Calculated properties

Ba₂OSe [P4/nmm, No. 129] by r2SCAN+rVV10 => volume 29.1 Å³ per atom
Y2PdAl6 [P-3m1] by DFT-r2SCAN => volume 18.9 Å³ per atom